compound & space group & theory & remark & atomic volume [Å3/atom] \\
\hline
TaMg$_{2}$N$_{3}$ & No. 64 & DFT (PBEsol) & - & 12.5 \\
C$_{16}$H$_{10}$ZnN$_{4}$S$_{4}$ & No. 5 & MACE-MPA-0+D3(BJ) (machine-learned potential) & doubtful: it relaxed to a cell whose proportions differ from the given one's by over 8% & 12.4 \\